First-principles data

DFT-r2SCAN run on KSbSe2 [C2/c] finished: high-frequency relative permittivity = 6.25
DFT-r2SCAN run on rhombohedral Na2Sb(AsF6)F6 [R-3, No. 148] finished: high-frequency relative permittivity = 1.86, lowest optical phonon frequency at Γ = 62 cm-1, highest zone-centre phonon wavenumber with the longitudinal-optical (LO) correction = 741 cm-1
DFT-r2SCAN run on rhombohedral WMo2Te2O15 [R3c, No. 161] finished: high-frequency relative permittivity = 6.50, min. optical phonon freq. = -110 cm-1, highest zone-centre phonon wavenumber with the longitudinal-optical (LO) correction = 1004 cm-1, maximum principal refractive index n_max = 2.56, max. principal BEC of Mo = 10.33 e
DFT-r2SCAN run on cubic LuAlF6 [Pn-3, No. 201] finished: high-frequency relative permittivity = 1.95, lowest optical phonon frequency at Γ = 53 cm-1, highest zone-centre phonon wavenumber with the longitudinal-optical (LO) correction = 712 cm-1
DFT-r2SCAN run on orthorhombic TlPbPS4 [Pnma, No. 62] finished: high-frequency relative permittivity = 6.69
DFT-r2SCAN run on rhombohedral Ga3O3(PO4) [R3m, No. 160] finished: high-frequency relative permittivity = 3.21, lowest optical phonon frequency at Γ = 70 cm-1, highest zone-centre phonon wavenumber with the longitudinal-optical (LO) correction = 1207 cm-1
DFT-r2SCAN run on RbB2F7 [Cm] finished: high-frequency relative permittivity = 1.72
DFT-HSE06 run on rhombohedral K2GeAs2O6 [R-3m, No. 166] finished: high-frequency relative permittivity = 3.28, lowest optical phonon frequency at Γ = 65 cm-1, highest zone-centre phonon wavenumber with the longitudinal-optical (LO) correction = 792 cm-1